{"formula": "La4Re6O19", "sg": "I23", "xc": "r²SCAN", "plasmonic quality −ε1/ε2 at 633 nm": 0.00, "reflectance at 633 nm [%]": 19, "mean ε2 of the transitions between bands from 800 to 2500 nm": 7.6, "mean absorption of a small sphere in water from 700 to 1350 nm [μm² per μm³]": 8.5, "mean absorption of a small sphere in water from 400 to 700 nm [μm² per μm³]": 6.7}
{"formula": "Nb8V", "sg": "I4/mmm", "xc": "r²SCAN", "plasmonic quality −ε1/ε2 at 633 nm": 0.23, "reflectance at 633 nm [%]": 59, "contrast of the reflectance between polarisations at 633 nm [points]": 1, "redness a* less yellowness b*": 0.0}